Computed values

compound & symmetry & system & method & remark & E$_{form}$ [eV/atom] & observed \\
\hline
In2 Ni1 Yb1 & Cmcm, No. 63 & - & r²SCAN & doubtful & -0.47 & - \\
In4Al2NAs5 & P3m1 & - & PBEsol & - & -0.18 & - \\
Nb2WCo5 & Imm2 & - & MACE-MPA-0 (machine-learned potential) & - & -0.03 & - \\
Ge3 Ru4 Ti1 & Pmmm, No. 47 & - & SCAN & doubtful: it includes the strain energy of another functional's geometry & -0.53 & - \\
Mg6Pt8ZnCd & Cmmm & - & LDA & doubtful: it includes the strain energy of another functional's geometry & -0.77 & - \\
Bi1 Li1 O6 Sc2 & R3, No. 146 & R3 site ordering, fraction of unlike pairs = 12% & MACE-MPA-0 (machine-learned potential) & - & -2.45 & - \\
B1 Ga1 O4 Pb1 & Pnma, No. 62 & - & r²SCAN & - & -2.12 & - \\
As1 I6 In1 Li2 & R$\bar{3}$, No. 148 & - & HSE06 & - & -0.78 & - \\
Fe1 Rh4 & R$\bar{3}$m, No. 166 & - & HSE06 & doubtful & -0.10 & - \\
Bi1 Sb1 Se3 & C2/m, No. 12 & - & SG4 & - & 0.00 & - \\
HfFe5B2 & Immm & - & PET-OMat-S (machine-learned potential) & - & -0.33 & - \\
Ca3 Hf2 Se7 & I4/mmm, No. 139 & - & PBEsol & - & -1.39 & - \\
Co3 Fe3 Ni4 & P3m1, No. 156 & - & PBEsol & - & 0.03 & - \\
Ag1 Cu2 Hf1 Se4 & I$\bar{4}$2m, No. 121 & - & PBEsol & - & -0.41 & - \\
Cl5 Nb1 S1 Tl2 & I4mm, No. 107 & - & HSE06 & - & -1.20 & - \\
Cd1 Mo3 & Pm$\bar{3}$n, No. 223 & - & PET-OMat-S (machine-learned potential) & - & 0.40 & - \\
Co1 Mo1 Ti1 Zr1 & P4mm, No. 99 & - & LDA & doubtful: it includes the strain energy of another functional's geometry & -0.20 & - \\
Ge2 O12 Y5 & C2/m, No. 12 & - & PBEsol & - & -3.01 & - \\
Cd1 Li2 Si1 & Fm$\bar{3}$m, No. 225 & - & LDA & - & -0.21 & - \\
AlB2-type MoB$_2$ & - & - & PBEsol & - & -0.34 & formation enthalpy -96.2 kJ/mol, or -0.332 eV/atom (hexagonal, 298 K) \\
Al1 As2 B1 Ga1 P1 & P1, No. 1 & P1 site ordering, fraction of unlike pairs = 50% & r²SCAN & - & -0.26 & - \\
Hf2 Ni1 Si2 & C2/m, No. 12 & - & PBEsol & - & -0.94 & - \\
Zr4C3O & R-3m & - & r2SCAN+D3(BJ)-ATM & - & -1.56 & - \\
Sc6Sn2C & P-3m1 & - & BEEF-vdW & - & -0.58 & - \\
B2 Ge1 Ir2 & I4/mmm, No. 139 & - & PBEsol & - & -0.15 & - \\
Ba1 Co2 Si1 & Pmmn, No. 59 & - & r²SCAN & - & -0.25 & - \\
Ag4 Ca1 P2 & Cmmm, No. 65 & - & PET-MAD-S 1.6 (machine-learned potential) & - & -0.36 & - \\
Sn4Cd3PbSe2Te6 & Pm & - & r²SCAN & doubtful: it includes the strain energy of another functional's geometry & -0.37 & - \\
Al4 As3 P1 & Amm2, No. 38 & - & PBEsol & - & -0.46 & - \\
P1 Ta2 & Pnma, No. 62 & - & PBEsol & - & -0.74 & - \\
C$_6$H$_6$N$_2$O$_4$S & Cc, No. 9 & - & LDA & doubtful: it includes the strain energy of another functional's geometry & -0.40 & - \\
IrNi & I41/amd & - & SevenNet-0 (machine-learned potential) & - & 0.01 & - \\